Simulation summary

Crystal; Space group; Case; Method; Result
hexagonal HfMgB4; P6/mmm; (1+1) SL; PBEsol; "stiffness matrix element C33 338.0 GPa; stiffness matrix element C44 76.07 GPa; Drude ħω_p (rms average over x, y and z) 4.729 eV; ab-plane unscreened plasma frequency 4.404 eV; c-axis unscreened plasma energy 5.320 eV; direction-averaged ρλ 18.84 10⁻¹⁶ Ω m²"
LaRhNiP2; I-4m2; -; PBEsol; "stiffness matrix element C33 201.0 GPa; stiffness matrix element C44 89.82 GPa; Drude ħω_p (rms average over x, y and z) 3.888 eV; ab-plane unscreened plasma frequency 3.149 eV; c-axis unscreened plasma energy 5.052 eV; direction-averaged ρλ 13.13 10⁻¹⁶ Ω m²"
Ni2AuSn2; P3m1; -; PBEsol; "stiffness matrix element C33 236.5 GPa; stiffness matrix element C44 40.03 GPa; VRH Poisson's ratio 0.353; longitudinal sound velocity v_l (polycrystalline) 4.186 km s⁻¹; shear sound speed (polycrystalline) 1.994 km s⁻¹; θ_D^el 261.4 K"
rhombohedral La3N2; R-3m; -; rVV10; "stiffness matrix element C33 93.67 GPa; stiffness matrix element C44 0.98 GPa; VRH Poisson's ratio 0.399"
CaBe3; P63/mmc; -; PBEsol; "stiffness matrix element C33 175.2 GPa; stiffness matrix element C44 42.92 GPa; frequency of the highest optical mode at Γ in the computed cell 648.5 cm⁻¹; longitudinal sound velocity v_l (polycrystalline) 7.570 km s⁻¹; shear sound speed (polycrystalline) 4.456 km s⁻¹; θ_D^el 589.6 K"
hexagonal CaPd3Au2; P6/mmm; -; PBEsol; "stiffness matrix element C33 277.1 GPa; stiffness matrix element C44 46.58 GPa; Drude ħω_p (rms average over x, y and z) 4.515 eV; ab-plane unscreened plasma frequency 3.945 eV; c-axis unscreened plasma energy 5.478 eV; direction-averaged ρλ 14.36 10⁻¹⁶ Ω m²"
Al5As4Sb; I-4m2; -; PBEsol; "stiffness matrix element C33 99.94 GPa; stiffness matrix element C44 47.00 GPa; VRH Poisson's ratio 0.270; Vickers hardness predicted by an empirical model 5.544 GPa; longitudinal sound velocity v_l (polycrystalline) 5.508 km s⁻¹; shear sound speed (polycrystalline) 3.090 km s⁻¹"
Ca2Rh3Mg; R-3m; -; PBEsol; "stiffness matrix element C33 158.1 GPa; stiffness matrix element C44 26.88 GPa; VRH Poisson's ratio 0.347; longitudinal sound velocity v_l (polycrystalline) 4.831 km s⁻¹; shear sound speed (polycrystalline) 2.339 km s⁻¹; θ_D^el 297.7 K"
tetragonal ZnTaN2; I4_1/amd; -; PBEsol; "stiffness matrix element C33 389.4 GPa; stiffness matrix element C44 99.36 GPa; VRH Poisson's ratio 0.297; longitudinal sound velocity v_l (polycrystalline) 6.264 km s⁻¹; shear sound speed (polycrystalline) 3.366 km s⁻¹; θ_D^el 516.1 K"
tetragonal SrAl2S4; I422; -; PBEsol; "stiffness matrix element C33 126.7 GPa; stiffness matrix element C44 25.24 GPa; VRH Poisson's ratio 0.241; longitudinal sound velocity v_l (polycrystalline) 5.106 km s⁻¹; shear sound speed (polycrystalline) 2.982 km s⁻¹; θ_D^el 347.4 K"
tetragonal Ba2Sr2Bi2O; I4/mmm; -; HSE12+SOC; "stiffness matrix element C33 57.66 GPa; stiffness matrix element C44 22.16 GPa; frequency of the highest optical mode at Γ in the computed cell 224.4 cm⁻¹; VRH Poisson's ratio 0.247; longitudinal sound velocity v_l (polycrystalline) 3.348 km s⁻¹; shear sound speed (polycrystalline) 1.941 km s⁻¹"
Cr3MnSn2; P4mm; -; vdW-DF2; "stiffness matrix element C33 184.2 GPa; stiffness matrix element C44 61.59 GPa; VRH Poisson's ratio 0.326; longitudinal sound velocity v_l (polycrystalline) 5.136 km s⁻¹; shear sound speed (polycrystalline) 2.610 km s⁻¹; θ_D^el 350.4 K"
trigonal Cu3Te2; P-3m1; -; PBEsol; "stiffness matrix element C33 146.1 GPa; stiffness matrix element C44 37.23 GPa; Drude ħω_p (rms average over x, y and z) 4.737 eV; ab-plane unscreened plasma frequency 5.133 eV; c-axis unscreened plasma energy 3.821 eV; direction-averaged ρλ 16.48 10⁻¹⁶ Ω m²"
tetragonal Ba2AgSbO6; I4/m; -; PBEsol; "stiffness matrix element C33 120.8 GPa; stiffness matrix element C44 21.53 GPa; VRH Poisson's ratio 0.344; longitudinal sound velocity v_l (polycrystalline) 4.842 km s⁻¹; shear sound speed (polycrystalline) 2.361 km s⁻¹; θ_D^el 324.6 K"
hexagonal CsAcO2; P6_3/mmc; -; PBEsol; "stiffness matrix element C33 89.07 GPa; stiffness matrix element C44 13.13 GPa; VRH Poisson's ratio 0.320; longitudinal sound velocity v_l (polycrystalline) 3.654 km s⁻¹; shear sound speed (polycrystalline) 1.879 km s⁻¹; θ_D^el 223.1 K"
tetragonal Cu3SbTe4; I-42m; -; PBEsol; "stiffness matrix element C33 73.37 GPa; stiffness matrix element C44 24.84 GPa; VRH Poisson's ratio 0.356; longitudinal sound velocity v_l (polycrystalline) 3.614 km s⁻¹; shear sound speed (polycrystalline) 1.711 km s⁻¹; θ_D^el 190.6 K"